First-principles data

TlPbCuAs2S5 (P-1, #2) by r2SCAN+rVV10 -> ρ 5.68 g cm⁻³, decomposition energy ΔE$_d$ (compound minus competing phases) 11 meV/atom, energy of cohesion 3.46 eV atom⁻¹; vs experimental value: density = 5.71 g/cm³ (wallisite)
LaCo2B2 (I4/mmm), (105) surface, no spin by DFT (r2SCAN) -> work function Φ 2.9 eV
Ag$_2$GeO$_3$ (No. 19) by strained cells' levels (r2SCAN, without spin-orbit coupling) -> deformation potential E$_{def}$ of the valence band 4.3 eV
PbPr2S4 (I-42d, No. 122) by Boltzmann equation in r2SCAN+rVV10 -> coherence fraction κ$_C$/(κ$_P$ + κ$_C$) at room temperature from r2SCAN BTE calculations 22.62 %, ratio of largest to smallest principal lattice thermal conductivity at room temperature from the phonon Boltzmann equation at the r²SCAN level 1.00, κ$_{lat}$ along the lowest-conductivity axis (T = 300 K, BTE, r²SCAN) 1.16 W/(m K), r2SCAN Boltzmann-equation mean phonon linewidth relative to frequency at room temperature 3.85 %, average κ$_{lat}$ (r2SCAN+vdW, 300 K) 1.16 W/(m K)
EuIrSi3 (I4mm) by DFT (r2SCAN) -> theoretical band-gap energy 0.0 eV
strontium silver oxide (Sr$_3$Ag$_2$O$_5$) (No. 71) by hybrid DFT (HSE06) -> theoretical E$_g$^dir 1.38 eV, ρ 6.04 g cm⁻³, decomposition energy ΔE$_d$ (compound minus competing phases) 35 meV/atom
titanium vanadium oxide (TiVO$_4$) (No. 38) by r2SCAN+U -> largest site-resolved magnetic moment 0.79 μB, saturation magnetic polarisation J$_s$ 0.19 T, energy advantage of parallel spin alignment over the best alternative arrangement 1 meV per magnetic atom
barium tungsten oxide (BaW$_3$O$_{10}$) (No. 14), (100) surface by DFT (r2SCAN) -> IP 7.6 eV
dolomite-type SrSn(BO$_3$)$_2$ by DFT (r2SCAN) -> theoretical band-gap energy 4.6 eV
Ag$_2$MnGeTe$_4$ (001) surface (No. 121) by DFT (r2SCAN) -> surface formation energy 0.2 J/m²
BaSb2O(BO3)2 (P63/m) by Meep, on r2SCAN+rVV10 with the gap of HSE06 -> flat-lens zone efficiency η under 532 nm illumination 38.2 %
KAg$_3$TeSe (No. 12) by r2SCAN+rVV10 -> net magnetic moment μ 0.0 Bohr magnetons per atom
strontium scandium sulfide (SrSc$_2$S$_4$) (No. 62), (100) surface by DFT (r2SCAN) -> IP 5.0 eV
Ca$_4$SbBr$_5$ (No. 65), wavelength: 355, thickness: 2000, diameter: 80, bias: 5, gap: HSE06, bands: semilocal by HSE06, with r2SCAN's spin-orbit correction -> theoretical band gap energy E$_g$ of the photodiode material 2.39 eV
sodium samarium sulfide (NaSmS$_2$) (No. 166) by HSEsol (remark: 4f levels left out) -> theoretical band-gap energy 3.0 eV
Mg2CdTe3 (Cc), temperature: 300, grain: 20, mass of: Cd, mass: 200.6 by Boltzmann equation in r2SCAN+rVV10, with Cd's mass set to 200.6 -> average lattice thermal conductivity at room temperature (BTE, r2SCAN) with the atomic mass of one element changed 3.09 W/(m K), largest eigenvalue of κ$_{lat}$ (r2SCAN, phonon BTE, T = 300 K, one element's mass altered) 3.34 W/(m K), κ$_{lat}$ along the lowest-conductivity axis (T = 300 K, BTE, r²SCAN, mass of one atomic species changed) 2.80 W/(m K), ratio of maximum to minimum directional lattice thermal conductivity at room temperature from the Boltzmann transport equation with r2SCAN and an altered atomic mass for one element 1.19, mean phonon thermal conductivity of the isotopically pure crystal at room temperature from the Boltzmann transport equation in r2SCAN, with the mass of one element altered 3.14 W/(m K), average phonon linewidth-to-frequency ratio at room temperature from the r2SCAN Boltzmann transport equation with the mass of one element modified 1.31 %
bismuth zinc oxide (BiZnO$_3$) (No. 146) by strained cells' levels (r2SCAN, without spin-orbit coupling) -> deformation potential E$_{def}$ of the valence band 1.6 eV
ordered In$_{0.5}$Al$_{0.5}$Sb (No. 115), temperature: 300 by Boltzmann equation in PET-MAD, on a structure that the potential relaxed and DFT didn't -> κ$_C$/(κ$_P$ + κ$_C$) at room temperature (phonon BTE, ML potential) 0.24 %, four-phonon scattering rate normalized to the total rate for heat-carrying phonons at room temperature (BTE with MLP force constants) 20.7 %, thermal-conductivity-weighted median phonon mean free path at room temperature from the BTE with a machine-learning interatomic potential 294.6 nm, κ$_L$ along a at room temperature (MLIP, BTE) 14.40 W/(m K), lattice thermal conductivity κ$_b$ at room temperature from BTE calculations with an ML potential 14.40 W/(m K), lattice thermal conductivity along the c axis at room temperature (BTE, MLIP) 12.44 W/(m K)
rubidium magnesium fluoride (Rb$_4$MgF$_6$) (No. 167) by hybrid DFT (HSE06) -> theoretical E$_g$^dir 7.85 eV
scandium zirconium oxide (Sc$_3$ZrO) (No. 123) by Meep, on r2SCAN -> 365 nm extinction ratio as a wire-grid polarizer 21.5 dB, wire grid polarizer transmission (365 nm) 64 %
ZnMnSi$_2$O$_6$ (No. 15) by HSE06, on the structure from r2SCAN -> high-frequency dielectric constant 2.93
Sc3Ni2 (I4/mmm) by DFT (r2SCAN) -> net magnetic moment μ 0.0 Bohr magnetons per atom
Pr$_3$Mg$_4$Tl$_4$ intermetallic (No. 71) by DFT (r2SCAN) -> elastic shear modulus 37 GPa, elastic modulus 90 GPa
CaDy$_4$Zn$_5$ intermetallic (No. 123) by r2SCAN with the coupling to phonons -> Sommerfeld coefficient γ (r2SCAN, SOC-corrected where applicable) 31.82 mJ/(mol K²)
Sc$_2$GeO$_5$ (No. 14) by hybrid DFT (HSE06) -> theoretical band-gap energy 5.8 eV
In2SbAs (P-4m2) by r2SCAN+rVV10, with independent particles -> film extinction coefficient at 193 nm 2.25, n (film, λ = 193 nm) 0.93, thickness for OD 3 at 193 nm 50 nm
strontium rhodium phosphide (Sr$_2$Rh$_7$P$_6$) (No. 113), (210) surface by DFT (r2SCAN) -> surface formation energy 1.2 J/m²
Au$_4$(SO$_4$)Te (221) surface (No. 198) by DFT (r2SCAN) (remark: perhaps lowered by a distortion) -> surface formation energy 0.3 J/m²
scandium titanium oxide (Sc$_2$Ti$_2$O$_7$) (No. 12), temperature: 300 by hybrid DFT (HSE06) -> phonon thermal conductivity in the direction of highest conductivity at room temperature from HSE06 Boltzmann transport calculations 8.52 W/(m K), mean phonon thermal conductivity κ$_{ph}$ at room temperature for isotopically pure material (Boltzmann transport, HSE06) 7.90 W/(m K), HSE06-BTE ratio of four-phonon to total scattering for heat-conducting modes at room temperature 10.8 %, phonon mean free path at 50% cumulative lattice thermal conductivity at room temperature (BTE, HSE06) 43.7 nm, a-axis lattice thermal conductivity at room temperature (BTE, HSE06) 8.52 W/(m K), BTE-calculated LTC along the b axis at room temperature using HSE06 7.47 W/(m K)
barium indium aluminum telluride (BaInAlTe$_4$) (No. 125) by DFT (r2SCAN) -> bulk modulus K 22 GPa
scandium germanide (ScGe$_2$) (No. 63) by DFT (r2SCAN) -> intermediate principal plasma energy normalized to the largest 0.86, solar absorptivity of a planar surface 37 %, daylight transmittance at a film thickness of 10 nm 26 %, negative of the ratio of the real to the imaginary part of the permittivity at 633 nm 0.24, reflectivity at 633 nm 58 %, reflectance difference between polarizations at 633 nm 11 points
BaRhSn$_4$ intermetallic (No. 63), (041) surface by DFT (r2SCAN) -> surface formation energy 0.6 J/m²